We ran r2SCAN+rVV10 on GdGaO$_{3}$(110) covered by W$_{2}$C(010) and found that its minimum interfacial distance is 1.97 Å and its interface dipole Δ is 0.91 eV. When YPt2 on 6H-SiC(000-1) is calculated with r²SCAN, the energy per unit interface area is 1.01 J m⁻².